{"formula": "clean (-111)-oriented monoclinic HfO₂ surface", "case": "surface Hf atom (bonded to 6 O, and to O of the adsorbate; 1.1 Å below the adsorbate-free surface's top heavy atom) beside the adsorbed product of the step MoO2Cl2 → MoO2Cl* + Cl*, adsorption density 0.76 nm⁻²", "xc": "r2SCAN ΔSCF on r2SCAN+rVV10 geometries", "remark": "its lab check passed, but had no case like this; the product may have lower forms; less sure for a transition metal in a compound", "ΔEB(Hf 4f7/2) relative to the substrate line [eV]": -0.11, "initial-state contribution to the Hf 4f7/2 core-level shift relative to the substrate peak [eV]": -0.18, "Hf 4f7/2 XPS shift due to final-state effects, measured from the substrate's own peak [eV]": 0.07}